Simulation summary

amorphous In-Ga-Zn oxide (In:Ga:Zn = 4:2:3), Ga atom (neighbours O at 1.84, 1.85 and 1.85 Å; nearest metal Zn at 3.01 Å; 1.9 Å from the defect) with the most spin in its sphere at an O vacancy (charge +1; the missing O was bonded to 1 In, 1 Ga and 2 Zn; nearest metals Ga at 1.9 Å, Zn at 2.2 Å, Zn at 2.2 Å, In at 2.9 Å and Ga at 3.2 Å) | LAK on r2SCAN geometries (remark: a learned potential made the glass; this form is never the stable one in HSE06) | net s spin on the atom (in its PAW sphere): 0.068 electrons | net p spin on the atom (in its PAW sphere): 0.089 electrons | net d spin on the atom (in its PAW sphere): 0.007 electrons
underdense amorphous InGaZnO4 of density 5.24 g/cm³, O atom (neighbours Ga at 1.86 Å (which has 4 O), In at 2.08 Å (4 O), In at 2.12 Å (5 O); 2.5 Å from the defect) at an O vacancy (charge +1; the missing O was bonded to 1 In and 2 Zn; nearest metals Zn at 2.0 Å, In at 2.2 Å, Zn at 2.9 Å, Ga at 3.1 Å and Ga at 3.3 Å) | HSE06 on r2SCAN geometries (remark: a learned potential made the glass; it may ionize in a larger cell; this form is never the stable one in HSE06) | net s spin on the atom (in its PAW sphere): 0.014 electrons | net p spin on the atom (in its PAW sphere): 0.029 electrons
a-In–Ga–Zn–O with cation ratio In:Ga:Zn = 2:1:1, O atom (neighbours Ga at 1.84 Å (which has 3 O), In at 2.21 Å (6 O), In at 2.23 Å (5 O); 2.9 Å from the defect) at an O vacancy (charge +1; the missing O was bonded to 1 In, 1 Ga and 1 Zn; nearest metals Ga at 1.6 Å, In at 2.3 Å, Zn at 2.6 Å, Ga at 3.4 Å and Zn at 3.5 Å) | HSE06 on r2SCAN geometries (remark: a learned potential made the glass; this form is never the stable one in HSE06) | net s spin on the atom (in its PAW sphere): 0.004 electrons | net p spin on the atom (in its PAW sphere): 0.053 electrons
amorphous Ga2O3, Ga atom (neighbours O at 1.86, 1.88, 1.89 and 1.92 Å; nearest metal Ga at 2.99 Å; 3.99 Å from the defect) at an O vacancy holding one H (charge 0; as H on metal; the missing O was bonded to 3 Ga; nearest metals Ga at 1.2 Å, Ga at 1.8 Å, Ga at 2.5 Å, Ga at 3.1 Å and Ga at 3.2 Å) | HSE06 on r2SCAN geometries (remark: a learned potential made the glass; this form is never the stable one in HSE06) | net s spin on the atom (in its PAW sphere): 0.002 electrons | net p spin on the atom (in its PAW sphere): 0.002 electrons | net d spin on the atom (in its PAW sphere): 0.001 electrons
gallium zinc oxide (amorphous, 5 Ga per 1 Zn), Ga atom (neighbours O at 1.81, 1.84, 1.86 and 1.94 Å; nearest metal Ga at 3.06 Å; 3.1 Å from the defect) at an O vacancy (charge +1; the missing O was bonded to 2 Ga and 2 Zn; nearest metals Ga at 2.0 Å, Ga at 2.1 Å, Zn at 2.5 Å, Zn at 2.7 Å and Ga at 3.1 Å) | HSE06 on r2SCAN geometries (remark: a learned potential made the glass; this form is never the stable one in HSE06) | net s spin on the atom (in its PAW sphere): 0.006 electrons | net p spin on the atom (in its PAW sphere): 0.003 electrons | net d spin on the atom (in its PAW sphere): 0.001 electrons
amorphous In-Ga-Zn oxide (In:Ga:Zn = 1:3:2), Ga atom (neighbours O at 1.84, 1.86 and 1.86 Å; nearest metal Ga at 2.85 Å; 1.84 Å from the defect) with the most spin in its sphere at an O vacancy holding one H (charge 0; as H on metal; the missing O was bonded to 3 Ga; nearest metals Ga at 1.8 Å, Ga at 1.8 Å, Ga at 2.0 Å, Ga at 3.5 Å and Zn at 3.5 Å) | r2SCAN (remark: a learned potential made the glass; it may ionize in a larger cell; this form is never the stable one in HSE06) | net s spin on the atom (in its PAW sphere): 0.077 electrons | net p spin on the atom (in its PAW sphere): 0.081 electrons | net d spin on the atom (in its PAW sphere): 0.008 electrons
a-In–Ga–Zn–O with cation ratio In:Ga:Zn = 1:3:6, Ga atom (neighbours O at 1.84, 1.85 and 1.93 Å; nearest metal Zn at 2.99 Å; 1.85 Å from the defect) with the most spin in its sphere at an O vacancy (charge +1; the missing O was bonded to 2 Ga and 2 Zn; nearest metals Ga at 1.8 Å, Zn at 1.9 Å, Ga at 2.4 Å, Zn at 2.4 Å and Ga at 3.5 Å) | r2SCAN (remark: a learned potential made the glass; this form is never the stable one in HSE06) | net s spin on the atom (in its PAW sphere): 0.128 electrons | net p spin on the atom (in its PAW sphere): 0.114 electrons | net d spin on the atom (in its PAW sphere): 0.004 electrons
indium gallium oxide (amorphous, 1 In per 5 Ga), O atom (neighbours Ga at 1.84 Å (which has 3 O), Ga at 1.88 Å (4 O), In at 2.20 Å (5 O); 2.05 Å from the defect) at an O vacancy (charge +1; the missing O was bonded to 1 In and 2 Ga; nearest metals Ga at 1.5 Å, Ga at 2.0 Å, In at 2.5 Å, Ga at 3.3 Å and Ga at 3.6 Å) | HSE06 on r2SCAN geometries (remark: a learned potential made the glass; this form is never the stable one in HSE06) | net s spin on the atom (in its PAW sphere): 0.007 electrons | net p spin on the atom (in its PAW sphere): 0.071 electrons
gallium zinc oxide (amorphous, 1 Ga per 1 Zn), O atom (neighbours Ga at 1.82 Å (which has 4 O), Ga at 1.89 Å (3 O), Ga at 1.93 Å (5 O); 2.98 Å from the defect) at an O vacancy holding one H (charge 0; as H on metal; the missing O was bonded to 2 Ga and 2 Zn; nearest metals Ga at 1.6 Å, Ga at 1.7 Å, Zn at 2.1 Å, Zn at 2.4 Å and Zn at 2.9 Å) | HSE06 on r2SCAN geometries (remark: a learned potential made the glass; this form is never the stable one in HSE06) | net s spin on the atom (in its PAW sphere): 0.004 electrons | net p spin on the atom (in its PAW sphere): 0.037 electrons
a-In–Ga–Zn–O with cation ratio In:Ga:Zn = 1:4:1, Zn atom (neighbours O at 1.92, 1.96 and 1.98 Å; H at 1.70 Å; nearest metal Ga at 2.88 Å; 1.7 Å from the defect) at an O vacancy holding one H (charge 0; as H on metal; the missing O was bonded to 1 In, 1 Ga and 1 Zn; nearest metals Ga at 1.7 Å, In at 1.8 Å, Zn at 2.1 Å, Ga at 3.5 Å and Zn at 3.6 Å) | r2SCAN (remark: a learned potential made the glass; it may ionize in a larger cell; this form is never the stable one in HSE06) | net s spin on the atom (in its PAW sphere): 0.023 electrons | net p spin on the atom (in its PAW sphere): 0.030 electrons | net d spin on the atom (in its PAW sphere): 0.010 electrons
indium zinc oxide (amorphous, 2 In per 1 Zn), In atom (neighbours O at 2.06, 2.07, 2.10, 2.10 and 2.33 Å; H at 2.29 Å; nearest metal Zn at 3.19 Å; 2.17 Å from the defect) at an O vacancy holding two H (charge +1; as two H on metals; the missing O was bonded to 3 In and 1 Zn; nearest metals In at 2.2 Å, In at 2.2 Å, In at 2.5 Å, Zn at 2.6 Å and In at 3.3 Å) | LAK on r2SCAN geometries (remark: a learned potential made the glass; the structure isn't a minimum in HSE06; this form is never the stable one in HSE06) | net s spin on the atom (in its PAW sphere): -0.003 electrons | net p spin on the atom (in its PAW sphere): -0.003 electrons | net d spin on the atom (in its PAW sphere): 0.006 electrons
gallium zinc oxide (amorphous, 1 Ga per 2 Zn), Ga atom (neighbours O at 1.83, 1.86 and 1.90 Å; nearest metal Zn at 2.94 Å; 1.75 Å from the defect) with the most spin in its sphere at an O vacancy (charge +1; the missing O was bonded to 1 Ga and 3 Zn; nearest metals Ga at 1.7 Å, Zn at 1.8 Å, Zn at 2.6 Å, Zn at 2.6 Å and Zn at 3.5 Å) | r2SCAN (remark: a learned potential made the glass; this form is never the stable one in HSE06) | net s spin on the atom (in its PAW sphere): 0.092 electrons | net p spin on the atom (in its PAW sphere): 0.102 electrons | net d spin on the atom (in its PAW sphere): 0.008 electrons
a-In–Ga–Zn–O with cation ratio In:Ga:Zn = 1:1:2, O atom (neighbours Ga at 1.84 Å (which has 4 O), Zn at 1.92 Å (4 O), Zn at 1.94 Å (4 O); H at 2.15 Å; 2.15 Å from the defect) at interstitial H (charge 0; as H on metal; nearest metals Zn at 1.7 Å, Ga at 2.0 Å, Zn at 2.3 Å, Ga at 2.5 Å and Ga at 3.4 Å) | HSE06 on r2SCAN geometries (remark: a learned potential made the glass; the structure isn't a minimum in HSE06; this form is never the stable one in HSE06) | net s spin on the atom (in its PAW sphere): 0.008 electrons | net p spin on the atom (in its PAW sphere): 0.201 electrons
amorphous In-Zn oxide (In:Zn = 1:3), In atom (neighbours O at 2.04, 2.07, 2.08 and 2.10 Å; nearest metal Zn at 3.10 Å; 2.45 Å from the defect) at an O vacancy (charge +1; the missing O was bonded to 2 In and 2 Zn; nearest metals Zn at 1.8 Å, Zn at 2.3 Å, In at 2.4 Å, In at 2.6 Å and Zn at 2.8 Å) | r2SCAN (remark: a learned potential made the glass; it may ionize in a larger cell; this form is never the stable one in HSE06) | net s spin on the atom (in its PAW sphere): 0.006 electrons | net p spin on the atom (in its PAW sphere): 0.001 electrons | net d spin on the atom (in its PAW sphere): 0.002 electrons
a-In–Ga–Zn–O with cation ratio In:Ga:Zn = 4:1:1, In atom (neighbours O at 2.16, 2.18, 2.25, 2.26 and 2.29 Å; nearest metal Ga at 3.03 Å; 1.85 Å from the defect) with the most spin in its sphere at an O vacancy (charge +1; the missing O was bonded to 2 In and 1 Ga; nearest metals In at 1.9 Å, In at 2.0 Å, Ga at 2.8 Å, In at 3.2 Å and In at 4.0 Å) | LAK on r2SCAN geometries (remark: a learned potential made the glass; it may ionize in a larger cell; this form is never the stable one in HSE06) | net s spin on the atom (in its PAW sphere): 0.081 electrons | net p spin on the atom (in its PAW sphere): 0.048 electrons | net d spin on the atom (in its PAW sphere): 0.007 electrons
gallium zinc oxide (amorphous, 1 Ga per 5 Zn), Zn atom (neighbours O at 1.98, 2.00, 2.01 and 2.18 Å; nearest metal Zn at 2.71 Å; 3.96 Å from the defect) at interstitial H (charge 0; as H on metal; nearest metals Zn at 1.7 Å, Zn at 1.7 Å, Ga at 2.9 Å, Zn at 3.0 Å and Zn at 3.1 Å) | r2SCAN (remark: a learned potential made the glass; the structure isn't a minimum in HSE06; this form is never the stable one in HSE06) | net s spin on the atom (in its PAW sphere): -0.002 electrons | net p spin on the atom (in its PAW sphere): 0.000 electrons | net d spin on the atom (in its PAW sphere): 0.004 electrons